First-principles data

Task: estimate the hybrid DFT (HSE06) result for monoclinic PdAsO$_{4}$·H$_{2}$O (space group C2/c, no. 15).
Answer: calculated band-gap energy 2.84 eV

Task: estimate the hybrid DFT (HSE06) result for orthorhombic Ca$_{2}$ZnAsP (space group Cmc2$_{1}$, no. 36).
Answer: calculated band-gap energy 1.56 eV

Q: What does hybrid DFT (HSE06) give for triclinic Fe$_{6}$OF$_{11}$ (space group P1, no. 1)?
A: The calculated band-gap energy is 1.76 eV.

Task: estimate the hybrid DFT (HSE06) result for C7H5ClN2O2 (space group P-1).
Answer: calculated band-gap energy 3.07 eV

Task: estimate the hybrid DFT (HSE06) result for triclinic C$_{14}$H$_{10}$Cl$_{2}$N$_{2}$O (space group P$\bar{1}$, no. 2).
Answer: calculated band-gap energy 3.78 eV

Task: estimate the hybrid DFT (HSE06) result for tetragonal Zn$_{2}$GeSiP$_{4}$ (space group I$\bar{4}$, no. 82).
Answer: calculated band-gap energy 1.89 eV

Q: What does hybrid DFT (HSE06) give for triclinic C$_{15}$H$_{21}$NO$_{2}$ (space group P$\bar{1}$, no. 2)?
A: The calculated band-gap energy is 5.62 eV.

Q: What does DFT (r2SCAN) give for orthorhombic Na$_{2}$BeGe$_{2}$O$_{6}$ (space group Fdd2, no. 43)?
A: The calculated band-gap energy is 4.27 eV.